Q: What does PBEsol give for TiMoN2 (P3m1, #156)?
A: The heat of formation is -0.9 eV per atom.